{"formula": "MgLa₂IrO₆", "case": "film, in (010) orientation,, about 8 Å thick", "xc": "SOGGA", "density of states within about 0.2 eV of the Fermi level [states/eV per atom]": 0.377, "spin polarisation near the Fermi level [%]": -68.81, "largest spin moment on one atom [μB]": 0.579}
{"formula": "Ta₃Al₂ (101)", "sg": "P4/mbm", "case": "10.8 Å film", "xc": "r2SCAN", "density of states within about 0.2 eV of the Fermi level [states/eV per atom]": 0.466}
{"formula": "Ti₄MoNi", "sg": "P4/mmm", "xc": "PBEsol", "density of states within about 0.2 eV of the Fermi level [states/eV per atom]": 1.346}
{"formula": "PtGe₂", "case": "film, in (110) orientation,, about 11 Å thick, with Ir for the outermost Pt", "xc": "HSE06", "density of states within about 0.2 eV of the Fermi level [states/eV per atom]": 0.350}
{"formula": "Sr2Cu", "sg": "I4/mcm", "case": "(101) surface, 5.1 Å film", "xc": "r2SCAN", "density of states within about 0.2 eV of the Fermi level [states/eV per atom]": 0.849}
{"formula": "TaMoSi", "sg": "Ima2", "xc": "HISS", "density of states within about 0.2 eV of the Fermi level [states/eV per atom]": 0.402}
{"formula": "TaW₂Mo₈ (001)", "sg": "C2/m", "case": "17.8 Å film", "xc": "HSE06", "density of states within about 0.2 eV of the Fermi level [states/eV per atom]": 0.466}
{"formula": "BaFe₂Se₄", "sg": "I4/m", "xc": "r2SCAN", "remark": "not the ground state; doubtful", "density of states within about 0.2 eV of the Fermi level [states/eV per atom]": 0.876}
{"formula": "Sc₄Ru₂PdGa (112̄0)", "sg": "R3̄m", "case": "9.1 Å film", "xc": "r2SCAN", "density of states within about 0.2 eV of the Fermi level [states/eV per atom]": 0.652}
{"formula": "Zr₂Pd₃NiAl₂ (112̄0)", "sg": "P3m1", "case": "6.3 Å film", "xc": "r2SCAN", "density of states within about 0.2 eV of the Fermi level [states/eV per atom]": 0.828}
{"formula": "Ti₅ZnSb₂ (100)", "sg": "I4/mcm", "case": "10.4 Å film", "xc": "r2SCAN", "density of states within about 0.2 eV of the Fermi level [states/eV per atom]": 1.037}
{"formula": "Rh₃In (100)", "sg": "I4/mmm", "case": "5.9 Å film", "xc": "r2SCAN+SOC", "density of states within about 0.2 eV of the Fermi level [states/eV per atom]": 1.226}
{"formula": "MnNiSTe", "sg": "R3m", "xc": "LDA", "density of states within about 0.2 eV of the Fermi level [states/eV per atom]": 0.582, "mean Fermi velocity [10⁵ m/s]": 3.457, "spin polarisation near the Fermi level [%]": 36.22, "largest spin moment on one atom [μB]": 3.462}
{"formula": "ScZr₃Cu₄ (110)", "sg": "P4/mmm", "case": "11.3 Å film", "xc": "r2SCAN-L", "density of states within about 0.2 eV of the Fermi level [states/eV per atom]": 1.203}
{"formula": "BaRh₂Zn (112̄0)", "sg": "R3̄m", "case": "8.8 Å film", "xc": "r2SCAN+SOC", "density of states within about 0.2 eV of the Fermi level [states/eV per atom]": 0.903}
{"formula": "KMnTe2", "sg": "I-4m2", "case": "(100) surface, 10.7 Å film", "xc": "vdW-DF-C09", "density of states within about 0.2 eV of the Fermi level [states/eV per atom]": 0.405, "spin polarisation near the Fermi level [%]": 61.45, "largest spin moment on one atom [μB]": 4.067}
{"formula": "SrMgPdSi₂ (100)", "sg": "I4̄m2", "case": "4.2 Å film", "xc": "HSE06", "remark": "doubtful", "density of states within about 0.2 eV of the Fermi level [states/eV per atom]": 0.459}
{"formula": "Ca2Ag", "sg": "Pnma", "case": "(110) surface, 7.1 Å film", "xc": "MVS", "density of states within about 0.2 eV of the Fermi level [states/eV per atom]": 0.830}
{"formula": "Nb₂WS₆", "sg": "C2/m", "xc": "HSE06+D3(BJ)", "remark": "doubtful", "density of states within about 0.2 eV of the Fermi level [states/eV per atom]": 0.200}
{"formula": "ZrTaW2C4", "sg": "P21/m", "case": "(010) surface, 7.8 Å film", "xc": "r2SCAN", "density of states within about 0.2 eV of the Fermi level [states/eV per atom]": 0.388}
{"formula": "CoRuP2", "sg": "P21/m", "case": "(001) surface, 11.5 Å film", "xc": "optPBE-vdW", "remark": "doubtful", "density of states within about 0.2 eV of the Fermi level [states/eV per atom]": 0.515}
{"formula": "CaSc₂In₃", "sg": "P4/mmm", "xc": "r2SCAN+D3(BJ)-ATM", "density of states within about 0.2 eV of the Fermi level [states/eV per atom]": 0.682}
{"formula": "MgZrRuRh (110)", "sg": "F4̄3m", "case": "8.9 Å film", "xc": "HSE03", "density of states within about 0.2 eV of the Fermi level [states/eV per atom]": 0.531}
{"formula": "Sc₄C₂SbTe", "sg": "P6̄m2", "xc": "PBEsol", "density of states within about 0.2 eV of the Fermi level [states/eV per atom]": 0.319, "shear modulus (Hill average) [GPa]": 65.09, "Young's modulus (Hill average) [GPa]": 162.4, "elastic constant C11 [GPa]": 192.1, "elastic constant C12 [GPa]": 64.01, "elastic constant C13 [GPa]": 64.96}
{"formula": "Pt₃Ag₂", "case": "film, in (0001) orientation,, about 12 Å thick", "xc": "LDA", "density of states within about 0.2 eV of the Fermi level [states/eV per atom]": 0.675}
{"formula": "Ti₃In₂", "case": "film, in (101̄1) orientation,, about 8 Å thick ({411} on the underlying cubic axes)", "xc": "PBEsol+SOC", "density of states within about 0.2 eV of the Fermi level [states/eV per atom]": 1.299, "largest spin moment on one atom [μB]": 0.723, "largest orbital moment on one atom, in size [μB]": 0.014}
{"formula": "Ca2Zn3", "sg": "Immm", "xc": "HSEsol", "density of states within about 0.2 eV of the Fermi level [states/eV per atom]": 0.466}
{"formula": "Ca₅Zn₄Ga", "sg": "P4/mmm", "xc": "HSE06", "density of states within about 0.2 eV of the Fermi level [states/eV per atom]": 0.520}
{"formula": "NbTe₂", "sg": "P6₃/mmc", "case": "2D slab, 2 layers", "xc": "HSE06+D3(BJ)", "density of states within about 0.2 eV of the Fermi level [states/eV per atom]": 0.661}
{"formula": "TiAu₂Cu", "sg": "P4/mmm", "xc": "r2SCAN", "density of states within about 0.2 eV of the Fermi level [states/eV per atom]": 0.484, "mean Fermi velocity [10⁵ m/s]": 5.358, "spin polarisation near the Fermi level [%]": 26.40, "largest spin moment on one atom [μB]": 0.732}
{"formula": "Ir2RhCo3", "sg": "P3m1", "case": "(11-20) surface, 3.9 Å film", "xc": "PBEsol", "density of states within about 0.2 eV of the Fermi level [states/eV per atom]": 1.472, "spin polarisation near the Fermi level [%]": -25.94, "largest spin moment on one atom [μB]": 1.929}
{"formula": "BaSrPdAl", "sg": "R3m", "xc": "r2SCAN+D3(BJ)", "density of states within about 0.2 eV of the Fermi level [states/eV per atom]": 0.961, "mean Fermi velocity [10⁵ m/s]": 3.098}